Calculated properties

Within HSE06 on r²SCAN geometries, AlP (F-43m) at 6.25% O occupancy of the P site (1.5×10²¹ O atoms per cm³) (periodically repeated neutral impurity with 3m point symmetry, at the pure host's r2SCAN lattice constants, SOC not included) (remark: not checked against measurements) is found to have a calculated mean height above the valence band edge of the majority-spin impurity band in the forbidden gap of 1.53 eV, a calculated lower edge of the majority-spin in-gap impurity band relative to the VBM of 1.14 eV, a calculated top of the spin-up (majority) in-gap impurity band, referenced to the valence band top of 1.61 eV, an electron filling of the in-gap majority-spin dopant band of 100 %, an O-projected weight of the in-gap impurity band (majority spin) of 13 % and an in-gap IB weight on the NN atoms of O (majority spin, ↑) of 36 %. 4H-SiC (P63mc) with Cd on 2.78% of the Si sites (1.3×10²¹ cm⁻³) (periodic array of neutral dopants, site beside 4 C (hexagonal), at the undoped r2SCAN lattice, site symmetry 3m, no spin-orbit coupling) was studied in LAK on r²SCAN geometries (remark: not checked against measurements; another form is close in energy, and other methods may prefer it; the valence band edge is ill-defined), where its calculated mean height above the valence band edge of the majority-spin impurity band in the forbidden gap equals 0.15 eV, its calculated lower edge of the majority-spin in-gap impurity band relative to the VBM equals -0.02 eV, its calculated top of the spin-up (majority) in-gap impurity band, referenced to the valence band top equals 0.40 eV, its electron filling of the in-gap majority-spin dopant band equals 100 %, its Cd-projected weight of the in-gap impurity band (majority spin) equals 16 % and its in-gap IB weight on the NN atoms of Cd (majority spin, ↑) equals 37 %. Within DFT (r2SCAN), Si:Cd (Fd-3m, [Cd] = 3.9×10²⁰ cm⁻³, 0.781% of Si sites) (neutral dopants in a periodic supercell, undoped r2SCAN lattice parameters, without SOC) (remark: not checked against measurements; its carriers are neither clearly free nor bound; the valence band edge is ill-defined) is found to have a calculated mean height above the valence band edge of the majority-spin impurity band in the forbidden gap of 0.10 eV, a calculated lower edge of the majority-spin in-gap impurity band relative to the VBM of 0.04 eV, a calculated top of the spin-up (majority) in-gap impurity band, referenced to the valence band top of 0.24 eV, an electron filling of the in-gap majority-spin dopant band of 89 %, a Cd-projected weight of the in-gap impurity band (majority spin) of 13 % and an in-gap IB weight on the NN atoms of Cd (majority spin, ↑) of 23 %.